V2MoCr in Fm-3m, #225, +0.75% uniaxial deformation along [110]
functional: HISS
remark: without LO-TO splitting
highest zone-center phonon: 344 cm-1

Ni2GeO4 in Fd-3m, #227
functional: rigid-ion Morse (force field)
remark: without LO-TO splitting
highest zone-center phonon: 890 cm-1

Sc2AuIn in P4/mmm, #123, under 2 GPa pressure
functional: r2SCAN meta-GGA
remark: doubtful; without LO-TO splitting
highest zone-center phonon: 236 cm-1

Cs2NaAlF6 in Fm-3m, #225
functional: HSE06 hybrid DFT
remark: without LO-TO splitting
highest zone-center phonon: 524 cm-1

Sn3GeO8 in P-4m2, #115, under 10 GPa pressure
functional: r²SCAN+D3(BJ)-ATM
remark: without LO-TO splitting
highest zone-center phonon: 860 cm-1

CoPt3 in C2/m, #12, under biaxial strain of +1.2% in the (001) plane
functional: r2SCAN meta-GGA
remark: without LO-TO splitting
highest zone-center phonon: 203 cm-1

Rb2AgZrOF5 in I4mm, #107, cell parameters taken from Rb2NaZrOF5
functional: DFT (PBEsol)
remark: without LO-TO splitting
highest zone-center phonon: 781 cm-1

In5NP2As2 in R3m, #160, under biaxial strain of -2.4% in the (0001) plane
functional: MACE-MPA-0 (machine-learned potential)
remark: without LO-TO splitting
highest zone-center phonon: 508 cm-1

Zr6PtSi2 in P-62m
functional: DFT (PBEsol)
remark: without LO-TO splitting
highest zone-center phonon: 314 cm-1

Mg2Pb3S3Se2 in R-3m, +1% biaxial strain in the (10-10) plane
functional: r2SCAN meta-GGA
remark: without LO-TO splitting
highest zone-center phonon: 301 cm-1

Al2GaP3 in R3, #146
functional: r²SCAN+D3(BJ)
remark: without LO-TO splitting
highest zone-center phonon: 446 cm-1

Sn2Si2CGe3 in Amm2, #38, -4.5% uniaxial deformation along [001]
functional: r2SCAN meta-GGA
remark: without LO-TO splitting
highest zone-center phonon: 539 cm-1

In3Al4As7 in R3m, #160
functional: DFT (PBEsol)
remark: without LO-TO splitting
highest zone-center phonon: 371 cm-1

Si2C3 in I-4m2, at 5 GPa
functional: DFT (PBEsol)
remark: without LO-TO splitting
highest zone-center phonon: 1026 cm-1

GaAl3AsSb3 in Amm2, at 2 GPa
functional: HSE06 hybrid DFT
remark: without LO-TO splitting
highest zone-center phonon: 367 cm-1

TaNbCu2Si4 in P4mm, #99
functional: PET-OMAD-S (machine-learned potential)
remark: without LO-TO splitting
highest zone-center phonon: 374 cm-1

CdZnTe2 in Pmm2, #25, under biaxial strain of +1% in the (001) plane
functional: DFT (PBEsol)
remark: without LO-TO splitting
highest zone-center phonon: 184 cm-1

NbFe2In in Fm-3m, -1% biaxial strain in the (110) plane
functional: DFT (PBEsol)
remark: without LO-TO splitting
highest zone-center phonon: 264 cm-1

La2NiZn in Amm2, #38, under biaxial strain of +3% in the (001) plane
functional: DFT (PBEsol)
remark: without LO-TO splitting
highest zone-center phonon: 168 cm-1

Co2RhNi3Mg6 in Immm, #71, under biaxial strain of -1% in the (001) plane
functional: DFT (PBEsol)
remark: without LO-TO splitting
highest zone-center phonon: 353 cm-1

CoPd3 in P4/mmm, #123, under biaxial strain of +2% in the (001) plane
functional: MEAM (force field)
remark: without LO-TO splitting
highest zone-center phonon: 301 cm-1

HfZr2Co3Zn3In3 in Imm2, #44, +1.5% (001) biaxial strain, out-of-plane dimension fixed
functional: DFT (PBEsol)
remark: without LO-TO splitting
highest zone-center phonon: 220 cm-1

Sr4SbCl5 in Immm, #71
functional: PET-OMat-S (machine-learned potential)
remark: without LO-TO splitting
highest zone-center phonon: 188 cm-1

MgGaAl in Imma
functional: HSE06 hybrid DFT
remark: without LO-TO splitting
highest zone-center phonon: 377 cm-1

tetragonal YC2 in I4/mmm, #139, under biaxial strain of +1% in the (001) plane
functional: DFT (PBEsol)
remark: without LO-TO splitting
highest zone-center phonon: 1651 cm-1

ZnPSe in Pmn2_1, #31
functional: MACE-MPA-0 (machine-learned potential)
remark: without LO-TO splitting
highest zone-center phonon: 352 cm-1

LiCuGa2Se4 in I-42m, #121, +1% uniaxial deformation along [100]
functional: DFT (PBEsol)
remark: without LO-TO splitting
highest zone-center phonon: 387 cm-1

CsRb2At3 in P-3m1, #164, +1% (0001) biaxial strain, out-of-plane dimension fixed
functional: DFT (PBEsol)
remark: without LO-TO splitting
highest zone-center phonon: 78 cm-1

K2GaYO4 in P2/m, #10, cell parameters taken from K2GaInO4
functional: HSE06 hybrid DFT
remark: without LO-TO splitting
highest zone-center phonon: 592 cm-1

MoN2 in P-6m2, at 5 GPa
functional: DFT (PBEsol)
remark: without LO-TO splitting
highest zone-center phonon: 1128 cm-1

Zn4SSe3 in P-4m2
functional: r2SCAN meta-GGA
remark: without LO-TO splitting
highest zone-center phonon: 301 cm-1

Ca3La2 in R-3m, #166, under 2 GPa pressure
functional: DFT (PBEsol)
remark: without LO-TO splitting
highest zone-center phonon: 167 cm-1